We ran r2SCAN on Zr5GeBi2 [Pbam] and found that its abs(CQ) for Bi is 116 MHz and its highest NQR transition frequency for Bi is 19.2 MHz.

When Cu2GaAlO4 [P-3m1] is calculated with r2SCAN, the abs(CQ) for Ga is 8.49 MHz, the highest NQR transition frequency for Ga is 4.24 MHz, the aluminum electric field gradient (Vzz) is 1.24 ×10²¹ V/m², the EFG asymmetry parameter η at the Al site is 0.00, the abs(CQ) for Al is 4.38 MHz and the highest NQR transition frequency for Al is 1.31 MHz.

We ran r2SCAN on LaCuAlSi2 [I-4m2] and found that its abs(CQ) for Cu is 10.5 MHz, its highest NQR transition frequency for Cu is 5.26 MHz, its aluminum electric field gradient (Vzz) is -1.16 ×10²¹ V/m², its EFG asymmetry parameter η at the Al site is 0.00, its abs(CQ) for Al is 4.11 MHz and its highest NQR transition frequency for Al is 1.23 MHz.

We ran r2SCAN on Sc6As2Te3S [C2/m] and found that its abs(CQ) for S is 1.78 MHz and its highest NQR transition frequency for S is 0.917 MHz.

When La2ZrN2Te2 [I4/mmm] is calculated with r2SCAN, the abs(CQ) for Zr is 115 MHz, the highest NQR transition frequency for Zr is 34.4 MHz, the nitrogen electric field gradient (Vzz) is -4.20 ×10²¹ V/m², the EFG asymmetry parameter η at the N site is 0.42, the abs(CQ) for N is 2.08 MHz and the highest NQR transition frequency for N is 1.78 MHz.

When MnPt5Zn2 [I4/mmm] is calculated with r2SCAN, the abs(CQ) for Zn is 5.50 MHz and the highest NQR transition frequency for Zn is 1.65 MHz.

We ran r2SCAN on La2Ir3Pd2B4 [Fmmm] and found that its abs(CQ) for Pd is 83.9 MHz, its highest NQR transition frequency for Pd is 22.5 MHz, its boron electric field gradient (Vzz) is 1.11 ×10²¹ V/m², its EFG asymmetry parameter η at the B site is 0.60, its abs(CQ) for B is 1.09 MHz and its highest NQR transition frequency for B is 0.574 MHz.

We ran r2SCAN on Y2MnCoGe2C [Cm] and found that its abs(CQ) for Co is 18.9 MHz, its highest NQR transition frequency for Co is 3.94 MHz, its carbon electric field gradient (Vzz) is -2.44 ×10²¹ V/m² and its EFG asymmetry parameter η at the C site is 0.47.

When Ca2HfMoO6 [P21/c] is calculated with r2SCAN+U, the abs(CQ) for Hf is 1041 MHz, the highest NQR transition frequency for Hf is 216 MHz, the molybdenum electric field gradient (Vzz) is -12.8 ×10²¹ V/m², the EFG asymmetry parameter η at the Mo site is 0.20, the abs(CQ) for Mo is 6.82 MHz and the highest NQR transition frequency for Mo is 2.03 MHz.

When VRu2Rh [P4/mmm] is calculated with r2SCAN, the abs(CQ) for Ru is 12.0 MHz, the highest NQR transition frequency for Ru is 3.30 MHz, the rhodium electric field gradient (Vzz) is -2.64 ×10²¹ V/m² and the EFG asymmetry parameter η at the Rh site is 0.00.

When BaSr2Zn2 [P4/mbm] is calculated with r2SCAN, the abs(CQ) for Sr is 24.9 MHz, the highest NQR transition frequency for Sr is 4.14 MHz, the zinc electric field gradient (Vzz) is -2.79 ×10²¹ V/m², the EFG asymmetry parameter η at the Zn site is 0.68, the abs(CQ) for Zn is 8.24 MHz and the highest NQR transition frequency for Zn is 2.30 MHz.

We ran r2SCAN on La8ZnIn2 [C2/m] and found that its abs(CQ) for In is 107 MHz and its highest NQR transition frequency for In is 17.1 MHz.

We ran r2SCAN on ordered Hf0.5Ti0.5Pd3 [P4/mmm] and found that its abs(CQ) for Ti is 7.74 MHz and its highest NQR transition frequency for Ti is 1.66 MHz.

We ran r2SCAN on LiCa2AtO6 [R-3] and found that its abs(CQ) for Ca is 3.96 MHz, its highest NQR transition frequency for Ca is 0.849 MHz, its astatine electric field gradient (Vzz) is 0.061 ×10²¹ V/m², its EFG asymmetry parameter η at the At site is 0.00, its oxygen electric field gradient (Vzz) is 13.2 ×10²¹ V/m² and its EFG asymmetry parameter η at the O site is 0.11.

We ran r2SCAN on LTO La2CuO4 and found that its abs(CQ) for Cu is 50.3 MHz and its highest NQR transition frequency for Cu is 25.2 MHz.

When BaLaNiS3 [Cmcm] is calculated with r2SCAN+rVV10, the abs(CQ) for La is 38.2 MHz, the highest NQR transition frequency for La is 8.16 MHz, the nickel electric field gradient (Vzz) is -17.9 ×10²¹ V/m², the EFG asymmetry parameter η at the Ni site is 0.29, the abs(CQ) for Ni is 70.2 MHz and the highest NQR transition frequency for Ni is 35.6 MHz.

We ran r2SCAN on ScTi2Al [Cmcm] and found that its abs(CQ) for Al is 12.2 MHz and its highest NQR transition frequency for Al is 3.66 MHz.

We ran r2SCAN+rVV10 on Sr2InN [Cmcm] and found that its abs(CQ) for N is 0.616 MHz and its highest NQR transition frequency for N is 0.575 MHz.

We ran r2SCAN+rVV10 on Rb2MnP2S6 [P21/c] and found that its abs(CQ) for Mn is 8.46 MHz, its highest NQR transition frequency for Mn is 2.33 MHz, its phosphorus electric field gradient (Vzz) is -1.17 ×10²¹ V/m² and its EFG asymmetry parameter η at the P site is 0.22.

When Nd4MgRu [F-43m] is calculated with r2SCAN, the abs(CQ) for Ru is 74.8 MHz and the highest NQR transition frequency for Ru is 22.4 MHz.

We ran r2SCAN+rVV10 on RbMgRhCl6 [P312] and found that its abs(CQ) for Cl is 34.3 MHz and its highest NQR transition frequency for Cl is 17.9 MHz.

We ran r2SCAN on FrCOF3 [P21/c] and found that its abs(CQ) for O is 7.26 MHz and its highest NQR transition frequency for O is 2.18 MHz.

We ran r2SCAN on ScAuGa [Pnma] and found that its abs(CQ) for Ga is 34.1 MHz and its highest NQR transition frequency for Ga is 17.1 MHz.

We ran r2SCAN+rVV10 on KMgZnCl5 [C2/c] and found that its abs(CQ) for Mg is 7.14 MHz, its highest NQR transition frequency for Mg is 2.07 MHz, its zinc electric field gradient (Vzz) is -1.28 ×10²¹ V/m², its EFG asymmetry parameter η at the Zn site is 0.84, its abs(CQ) for Zn is 3.78 MHz and its highest NQR transition frequency for Zn is 1.03 MHz.

When Mo2MnFe5B2 [P4/mbm] is calculated with r2SCAN, the abs(CQ) for Mn is 15.6 MHz, the highest NQR transition frequency for Mn is 4.35 MHz, the boron electric field gradient (Vzz) is -0.33 ×10²¹ V/m², the EFG asymmetry parameter η at the B site is 0.51, the abs(CQ) for B is 0.324 MHz and the highest NQR transition frequency for B is 0.169 MHz.

When MgRh3Ga2 [P4/mmm] is calculated with r2SCAN, the abs(CQ) for Ga is 3.19 MHz and the highest NQR transition frequency for Ga is 1.59 MHz.

We ran r2SCAN on Sr2PdAg3In4 [P-4m2] and found that its abs(CQ) for Pd is 56.0 MHz and its highest NQR transition frequency for Pd is 16.8 MHz.

When La2CuInS5 [Pnma] is calculated with r2SCAN, the abs(CQ) for In is 75.0 MHz and the highest NQR transition frequency for In is 12.4 MHz.

We ran r2SCAN on HfPdAl2 [P4/mmm] and found that its abs(CQ) for Pd is 20.7 MHz, its highest NQR transition frequency for Pd is 6.21 MHz, its aluminum electric field gradient (Vzz) is -1.12 ×10²¹ V/m², its EFG asymmetry parameter η at the Al site is 0.00, its abs(CQ) for Al is 3.96 MHz and its highest NQR transition frequency for Al is 1.19 MHz.

When Zr2Mn3Al [P63/mmc] is calculated with r2SCAN, the abs(CQ) for Mn is 22.1 MHz, the highest NQR transition frequency for Mn is 6.42 MHz, the aluminum electric field gradient (Vzz) is -0.81 ×10²¹ V/m², the EFG asymmetry parameter η at the Al site is 0.11, the abs(CQ) for Al is 2.88 MHz and the highest NQR transition frequency for Al is 0.863 MHz.

When KNaCaMg5Si8O22F2 [C2] is calculated with r2SCAN, the abs(CQ) for Na is 2.54 MHz, the highest NQR transition frequency for Na is 1.44 MHz, the calcium electric field gradient (Vzz) is 4.01 ×10²¹ V/m², the EFG asymmetry parameter η at the Ca site is 0.88, the abs(CQ) for Ca is 3.96 MHz and the highest NQR transition frequency for Ca is 0.778 MHz.

We ran r2SCAN on YTaON2 [Pnma] and found that its abs(CQ) for N is 1.20 MHz and its highest NQR transition frequency for N is 1.09 MHz.